The (100) surface of RbK2NbO4 (I-42m) (5.9 Å film) was studied in r²SCAN, where its electron affinity (EA) equals 0.8 eV. Neutral V(Cr) (site 1 of 3) in monoclinic thallium chromium sulfide TlCr5S8 (C2/m) (28-atom cell, from the pure elements) was studied in PBEsol (remark: not the ground state; doubtful: it relaxed to a cell whose proportions differ from the given one's by over 8%), where its E_form equals 2.4 eV. La4As3Se (P2/c) was studied in r²SCAN, where its density of states N(E) averaged over approximately E_F ± 0.4 eV equals 0.276 states/eV per atom. A (10-10)-oriented surface of hexagonal copper gold oxide CuAuO2 (P63/mmc) (10.3 Å film) was studied in r2SCAN+D4, where its net magnetization equals 0.0 μ_B/atom. The (110) surface of V3Rh2Pt (P4/mmm) (3.8 Å film) was studied in HSEsol, where its density of states N(E) averaged over approximately E_F ± 0.2 eV equals 0.873 states/eV per atom. Within r²SCAN, tetragonal magnesium mercury zinc selenide MgHg2Zn2Se5 (I-4m2) is found to have a directionally averaged hole effective mass (harmonic mean) of 0.217 mₑ. A (100)-oriented film of intermetallic MgHfBi (about 11 Å thick ({110} on the underlying tetragonal axes), with Cd for the outermost Mg) was studied in HSE06, where its work function Φ equals 4.1 eV. Within PET-OMAD-S (machine-learned potential), Pb(Ga) (site 1 of 3) in orthorhombic intermetallic La2Pt3InGa4 (C222) (1 in 12) (remark: doubtful: it relaxed to a cell whose proportions differ from the given one's by over 8%) is found to have an energy of substitution of 1.2 eV. Within OFR2, tetragonal GeSiTa2Ti2 (P4mm) is found to have a density of states N(E) averaged over approximately E_F ± 0.4 eV of 0.610 states/eV per atom. An ultrathin sheet of monoclinic Hf3SeTe7Zr (Cm) (1 layer) was studied in HSE06+D3(BJ) (remark: doubtful: it includes the strain energy of another functional's geometry), where its ΔE_f equals -0.9 eV atom⁻¹. Within r²SCAN, neutral V(C) (site 1 of 4) in trigonal C2Ge2Si3Sn (P3m1) (48-atom cell) is found to have a maximum change in position of a host atom of 0.711 Å. Within r2SCAN+D3(BJ), Cl(Te) (site 1 of 2) in triclinic S3Sn2Te (P1) (1 in 4) is found to have a lattice parameter a of 3.760 Å, a lattice parameter b of 6.516 Å, a unit cell dimension c of 12.94 Å, an average bond length at the dopant site (3 nearest neighbors) of 2.797 Å and a volume change per atom of -1.525 %. An ultrathin sheet of triclinic tungsten rhenium telluride WReTe4 (P-1) (2 layers) was studied in r2SCAN+D3(BJ), where its density of states N(E) averaged over approximately E_F ± 0.2 eV equals 0.292 states/eV per atom. Within HISS+SOC, orthorhombic Br2CaClK (Cmcm) is found to have a calculated direct band gap of 6.317 eV and a directionally averaged hole effective mass (harmonic mean) of 1.318 mₑ. rock salt InSe (Fm-3m) was studied in HSE06, where its density of states N(E) averaged over approximately E_F ± 0.4 eV equals 0.391 states/eV per atom. Within SOGGA, Cr substituting for Mo in Nb2MoSi2 (P4/mbm) (1 in 6) is found to have a density of states N(E) averaged over approximately E_F ± 0.4 eV of 0.639 states/eV per atom, a DOS spin polarization near E_F of 1.38 % and a maximum site-projected spin moment of 1.423 μB. Within PET-OMat-S (machine-learned potential), tetragonal intermetallic V5MoMn4 (P4/mmm) is found to have a polycrystalline shear modulus in the Voigt-Reuss-Hill approximation of 96.09 GPa, a polycrystalline Young's modulus (Hill) of 251.2 GPa, an elastic constant C11 of 404.4 GPa, an elastic constant C12 of 117.3 GPa, an elastic constant C13 of 126.0 GPa and an elastic constant C33 of 405.1 GPa. Within HSE06, the (0001) surface of MgZrO3 (R-3) (9.4 Å film) is found to have a calculated direct band gap of 5.764 eV. Within PET-MAD-S 1.6 (machine-learned potential), neutral V(Au) (site 3 of 3) in tetragonal intermetallic La2Au4InGa3 (P-4m2) (30-atom cell, from the pure elements) is found to have an E_form of 1.2 eV. An ultrathin sheet of orthorhombic Mo2SSe3 (Pmc21) (1 layer) was studied in r2SCAN+D3(BJ) (remark: doubtful), where its ionisation energy equals 5.8 eV. Within HSE06, neutral Zr(i) in trigonal potassium zirconium niobium oxide K3ZrNb2O9 (P-3m1) (30-atom cell, from the pure elements) (remark: doubtful: it includes the strain energy of another functional's geometry) is found to have an E_form of -4.5 eV. Within PET-OMat-S (machine-learned potential), Ag substituting for Ti in D022 TiAl3 (I4/mmm) (1 in 16) is found to have an energy of substitution of 1.9 eV. An ultrathin sheet of monoclinic PtSSe3Zr (Cm) (2 layers) was studied in LDA (remark: doubtful), where its ionisation energy equals 5.3 eV. Within rev-vdW-DF2, the (11-20) surface of CaYPt4Sn2 (P-6m2) (4.5 Å film) is found to have a work function Φ of 3.9 eV. A (010)-oriented surface of triclinic intermetallic Mg2Pt3Pd8 (P-1) (11.8 Å film) was studied in r²SCAN, where its work function Φ equals 4.5 eV. orthorhombic scandium hafnium nitride Sc4HfN5 (Immm) was studied in r²SCAN, where its mean atomic volume equals 11 A^3/atom. Within r2SCAN+SOC, D019 Ti3Sn (P63/mmc) is found to have a density of states N(E) averaged over approximately E_F ± 0.4 eV of 1.103 states/eV per atom. Within PBEsol, the (11-20) surface of KLaS2 (R-3m) (4.2 Å film) is found to have an electron affinity (EA) of 1.8 eV. A (110)-oriented surface of tetragonal silver aluminum oxide AgAlO2 (I-42d) (5.2 Å film) was studied in BLYP (remark: doubtful: it includes the strain energy of another functional's geometry), where its γ_surf equals 1.1 J/m². monoclinic intermetallic Sc2Ir3In2 (Cm) was studied in r²SCAN, where its density of states N(E) averaged over approximately E_F ± 0.4 eV equals 0.546 states/eV per atom. Within MGGAC, neutral V(Zn) in hexagonal nickel zinc silicide Ni3ZnSi2 (P6/mmm) (36-atom cell) is found to have a density of states N(E) averaged over approximately E_F ± 0.4 eV of 0.430 states/eV per atom. ScAuIn (P-6m2) was studied in PBEsol, where its bulk modulus B equals 99 GPa.